Computed values

r2SCAN on HSE06 geometries run on monoclinic hafnium dioxide, substitutional W on the Hf site adjacent to substitutional Al on the Hf site, charge -1, spin 1, about C1 symmetry, nucleus: Al with 6 O at 1.85 to 2.12 Å, part of the defect, 3.35 Å from the atom with the most spin finished: net spin on the atom (in its Voronoi cell) = 0.009 electrons
r2SCAN on r2SCAN+rVV10 geometries run on amorphous Al₂O₃ bearing 7.2 fluorine atoms per square nanometer, intact adsorbed W(CO)6, coverage 0.90 per nm² (remark: one small patch, and a learned potential made the glass; the surface is metastable, as it has a lower form) finished: shift of the vacuum level by the adsorbate (relative to the adsorbate-free surface) = -0.91 eV
r2SCAN+rVV10 run on α-cristobalite SiO2(101) with 4.9 single silanols per nm², band of the O-H stretch of OH bonded to Si (one mode per cell) at the reacting site after the step O-HfCl3* + H2O2 → O-HfCl2(OOH)* + HCl (earlier: HfCl4 binds at O-H and loses Cl as HCl), 1.6 nm² cell (remark: not checked against measurements; the product may have lower forms) finished: infrared intensity (per cell, field normal to the surface) = 4.5 km/mol
HSE06-D3//r2SCAN+rVV10 run on SiH3(NMe2) adsorbed on hydroxylated monoclinic ZrO2(001), with 7.5 bridging OH per nm², coverage 0.93 per nm², reacted: SiC2H10N (with H from the surface, on O and Zr) (remark: not checked against measurements; other products may be lower) finished: reactive adsorption energy from the gas (negative if exothermic) = -1.41 eV
HSE06 on r2SCAN geometries run on amorphous indium gallium zinc oxide with an atomic ratio of In:Ga:Zn = 1:4:1, Ga atom (with a share of the trapped electrons; neighbours O at 1.86, 1.93 and 2.08 Å; nearest metal Ga at 2.42 Å; 3.12 Å from the defect) at an O vacancy holding one H (charge -1; as H on metal; the missing O was bonded to 2 Ga; nearest metals Ga at 1.9 Å, Ga at 2.3 Å, Zn at 2.6 Å, Ga at 2.9 Å and Zn at 3.0 Å) (remark: such values missed their lab check; a learned potential made the glass; metals trap two of the electrons, and in HSE06 such forms are almost never as stable as charge +1) finished: quadrupole coupling C_Q of ⁷¹Ga = 36.3 MHz, field-gradient asymmetry η = 0.36
hybrid DFT (HSE06) run on wurtzite AlN (P63mc), Tc on Al's site, charge +1, spin 1/2, about Cs symmetry, nucleus: Al with 4 N at 1.86 to 1.92 Å, 3.14 Å from the atom with the most spin, mean of 2 alike (remark: the isotropic part lacks core polarization) finished: isotropic ²⁷Al hyperfine coupling a = 6.46 MHz, axial ²⁷Al hyperfine coupling b (A∥ = a + 2b) = 1.15 MHz
LAK on r2SCAN geometries run on amorphous In-Ga mixed oxide with a molar In-to-Ga ratio of 1:5, Ga atom (bonded to 5 O; 3.14 Å from the defect) at interstitial H (charge -1; as a hydroxyl; nearest metals Ga at 2.4 Å, Ga at 2.6 Å, Ga at 2.7 Å, Ga at 2.7 Å and Ga at 2.8 Å) (remark: such values missed their lab check; a learned potential made the glass; metals trap two of the electrons, and in HSE06 such forms are almost never as stable as charge +1) finished: quadrupole coupling C_Q of ⁷¹Ga = -10.8 MHz
rev-vdW-DF2//r2SCAN+rVV10 run on initially bare Rh(100), after adsorbing 13.9 F per nm², removal of one surface atom as RhF3(g), 1.15 nm² cell (remark: not checked against measurements; an upper bound) finished: removal energy (at the easiest site found, with any ligands taken from the surface) = 3.16 eV